Simulation summary

According to r²SCAN, lead incorporated on the silicon sublattice (Pb$_{\mathrm{Si}}$) in beta-silicon nitride (zero net charge) has a distance from Pb to N (the 3 nearest N) of 2.04 Å, a stretching force constant between Pb and N (the 3 nearest N) of 16.4 eV/Å², a distance from Pb to N (the 4th nearest N) of 2.06 Å and a stretching force constant between Pb and N (the 4th nearest N) of 14.8 eV/Å².